r²SCAN ΔSCF run on amorphous Ga-Zn oxide (Ga:Zn = 1:5), O atom (neighbours Zn at 1.90 Å (which has 4 O), Zn at 1.94 Å (3 O), Zn at 2.01 Å (4 O), Zn at 2.06 Å (3 O); 2.82 Å from the defect) at an O vacancy (charge 0; the missing O was bonded to 4 Zn; nearest metals Zn at 1.5 Å, Zn at 1.7 Å, Zn at 2.0 Å, Zn at 2.1 Å and Zn at 2.8 Å) (remark: not checked against measurements; a learned potential made the glass) finished: ΔBE(O 1s) relative to the O mean in the defect-free film = -0.22 eV
ωB97X-D3(BJ) run on the reactant complex of the gas-phase protolysis IrCl(CO)3 + N2H4 → Ir(NH2NH)(CO)3 + HCl, singlet finished: H–Cl distance (bond formed in the reaction) = 2.45 Å, Mayer bond order (MBO) of the H–Cl bond created during the reaction = 0.06
r²SCAN+rVV10//rev-vdW-DF2 run on MoCp(CO)(NO) adsorbed on Mo(110) (remark: the same calculation in rev-vdW-DF2 missed its lab check) finished: E_form (ref. Mo(s), CH4(g), H2O(g), NH3(g), H2(g)) = 5.64 eV
HISS run on interstitial H near the interface of Si4O5N2 on Si(001), 1.9 Å into the amorphous Si4O5N2 from interface 2, bonded to 1 N at charge +1, bonded to 1 Si at charge -1 (remark: one site in one model; shallow levels aren't counted; its depth differs with its charge) finished: stable charge state q for E_F = E_V (Si) = 1 e, stable charge state at the Si CBM = -1 e
r2SCAN run on elemental silicon (Si) [Fd-3m], Si-site C impurity at the 30-degree Shockley partial dislocation, Burgers vector 1/6⟨112⟩, line along ⟨110⟩, glide plane (111), core structure: glide set, with its core atoms paired along the line, one defect per 15.4 Å of line finished: nearest-neighbor distance of C in bulk, q = 0 = 2.01 Å, Löwdin partial charge of C in the bulk for the 0 charge state = -0.77 e, bulk defect relaxation volume (q = 0) = -25.1 Å³
detailed balance with unit sticking on optB88-vdW//rev-vdW-DF2 run on SiFI3 on Si-terminated C54-TiSi2(111) (remark: the same calculation in rev-vdW-DF2 missed its lab check on binding energies) finished: desorption rate constant at 200 °C, log10(k/s⁻¹) = 9.9, desorption rate constant at 300 °C, log10(k/s⁻¹) = 11.1, desorption rate constant at 400 °C, log10(k/s⁻¹) = 11.9
r²SCAN with HSE06 band edges run on ordered Hf0.5Zr0.5O2 [Cmmm], Cu(i) defect, μ_i = μ_i(pure element) for every species (remark: a lower state may be missing; not checked against measurements) finished: formation energy (E_F = E_g/2) = 1.78 eV, q minimizing the formation energy E_f(q) at E_F = E_g/2 above the VBM = 1 e
ωB97X-D3(BJ) run on prereaction complex for the ligand exchange MoF6(g) + Al(CH3)3(g) → Mo(CH3)F5(g) + Al(CH3)2F(g), multiplicity = 1 finished: Mo–F distance (bond broken in the reaction) = 1.86 Å, molybdenum-fluorine bond order from Mayer analysis for the bond that the reaction breaks = 0.76, Al–C distance (bond broken in the reaction) = 1.96 Å, aluminum-carbon bond order from Mayer analysis for the bond that the reaction breaks = 1.06, Mo–C distance (bond formed in the reaction) = 4.07 Å, Mayer bond order (MBO) of the Mo–C bond created during the reaction = 0.00